Q: What does SevenNet-l3i5 (machine-learned potential) give for Mg4NiCu2 in R-3m, #166 (remark: without LO-TO splitting)?
A: The highest Γ-point phonon frequency is 263 cm⁻¹.

Task: estimate the optPBE-vdW result for the (110) Rh5Pd surface in P4/mmm, #123 (d_slab = 7.6 Å).
Answer: theoretical electronic band gap 0.0 eV

Task: estimate the r²SCAN result for Fe substituting for Ni in NbNiB in P-62m (1 in 9).
Answer: a-axis lattice constant 5.912 angstrom, lattice parameter c 3.280 angstrom, average of the 12 shortest interatomic distances from the doping site 2.489 angstrom and relative change in volume per atom 0.226 %

Task: estimate the HSEsol result for the (110) surface of SrHN in Pnma (10.4 Å film).
Answer: ionization potential 3.5 eV

Task: estimate the GGA-PBEsol result for SrAlInGe2O8 in P3, #143.
Answer: average volume per atom 16 Å3/atom

Q: What does r²SCAN give for gadolinium incorporated on the lanthanum sublattice in BaLaAlS4 in P21/m, #11 (1/4 substitution)?
A: The net spin magnetic moment per cell is 7 Bohr magnetons and the maximum spin magnetic moment on a single atom is 7.011 Bohr magnetons.

Task: estimate the r²SCAN result for the (10-10) VNiGa surface in P63/mmc, #194 (d_slab = 10.7 Å).
Answer: surface energy per unit area 2.1 J m-2

Task: estimate the N12 result for MnPd4 in I4/m, #87 (remark: not the ground state).
Answer: DOS near EF (about ±0.2 eV) 1.072 states/eV per atom, spin polarisation of the electronic states near the Fermi level 6.87 % and maximum spin magnetic moment on a single atom 3.876 Bohr magnetons

Q: What does HSE give for the (110) surface of VRuRhZn in F-43m (4.2 Å film) (remark: doubtful)?
A: The DOS near EF (about ±0.2 eV) is 0.444 states/eV per atom.

Task: estimate the r²SCAN result for NbV3O8 in C2/m.
Answer: crystallographic density Dx 4.147 g/cm^3, mean nearest-neighbour distance 1.783 angstrom, a-axis lattice constant 8.416 angstrom, lattice parameter b 5.752 angstrom, lattice parameter c 6.183 angstrom and lattice parameter β (conventional cell) 90.73 °

Task: estimate the GGA-PBEsol result for the (110) La4PdAg3 surface in P4/mmm, #123 (d_slab = 10.6 Å).
Answer: electron work function 2.8 eV

Q: What does optB86b-vdW give for tin incorporated on the vanadium sublattice in tetragonal spinel ZnV2O4 (1/8 substitution) (remark: doubtful: it includes the strain energy of another functional's geometry)?
A: The substitution energy E_sub is 3.1 eV.

Task: estimate the HSE result for MgY2GeO6 in R-3, #148.
Answer: a-axis lattice constant 5.419 angstrom, lattice parameter c 12.90 angstrom, crystallographic density Dx 5.629 g/cm^3, mean nearest-neighbour distance 1.966 angstrom and smallest interatomic separation 1.882 angstrom

Q: What does HSE give for a neutral titanium antisite on the iridium site in TiIr2In in I4/mmm, #139 (supercell of 32 atoms)?
A: The DOS near EF (about ±0.4 eV) is 0.302 states/eV per atom.

Task: estimate the PET-OMat-S (machine-learned potential) result for CaHgBr2 in R-3m, #166.
Answer: elastic constant C11 18.16 GPa, elastic constant C12 3.90 GPa, elastic constant C13 0.52 GPa, elastic constant C33 2.47 GPa and elastic constant C44 0.12 GPa

Task: estimate the GGA-PBEsol result for the (001) CoPt4Cu5 surface in P-1, #2 (d_slab = 11.3 Å).
Answer: surface energy per unit area 2.1 J m-2